Computed values

formula	system	theory	remark	result
t-ZrO₂ (110) slab in vacuum (P42/nmc, 6 cation layers)	indexed using lattice constants 3.6 × 3.6 × 5.2 Å, O-to-N exchange, 1 × (3 O out, 2 N in) per face per lateral cell of 26 Å²	HSE06 on r2SCAN+rVV10 geometries	this method missed its lab check; it may have no barrier to the lower form; only metastable; the k-mesh can miss a band edge	IP (bulk VBM, higher-vacuum-level side) 9.02 eV; IP (bulk VBM, lower-vacuum-level side) 7.18 eV
unsupported (111) nanosheet comprising 5 cationic layers of orthorhombic Pca21-Hf₀.₅Zr₀.₅O₂	6 H₂O adsorbed for every 45 Å² of each face, alternately stacked Hf and Zr planes, polar direction parallel to c	r2SCAN+rVV10	not checked against measurements; some molecules are loosely bound and turn easily; sensitive to the arrangement of H; the k-mesh can miss a band edge	ionization energy (IE) of the surface toward which the polarization points 4.41 eV; IP (P⁻ surface) 7.16 eV; EA (positive polar face) 1.08 eV; depth of the conduction band minimum below the vacuum level of the negative polar face 3.84 eV; calculated band gap Eg (counting any surface states) 3.33 eV